DFT results

Calculations on YNi4Zn8 (I4/mmm) with DFT (r2SCAN) yield a formation enthalpy of -0.3 eV/atom.

Calculations on PbTb2Te4 (P2/m) with DFT (r2SCAN) yield a clamped-ion permittivity ε∞ computed with the r2SCAN functional of 9.54.